Computed values

substitutional defect Sn_S in an unsupported 2H-MoS2 sheet one monolayer thick | HSE | favored charge state with the Fermi energy at the gap centre 0.00 e | highest accessible stable charge state q 1 e | lowest stable charge state -1 e
N on S's site beside a vacancy of S across the layer in free-standing monolayer 2H-WS2 | rev-vdW-DF2 | favored charge state with the Fermi energy at the gap centre 0.00 e
substitutional defect Cr_Se in an unsupported 2H-WSe2 sheet one monolayer thick | dielectric-dependent range-separated hybrid r2SCAN | favored charge state with the Fermi energy at the gap centre 0.00 e | highest accessible stable charge state q 1 e | lowest stable charge state -1 e